beta-cristobalite SiO2 (I-42d), Ge dopant on a Si site (Ge_Si), substituted fraction x = 1/8 | GGA-PBEsol | calculated max. energy gap near EF 5.243 eV | calculated energy gap between occupied and unoccupied states 5.243 eV [observed: undoped SiO2 (amorphous, fused silica): band gap = 9.0 eV (298 K)]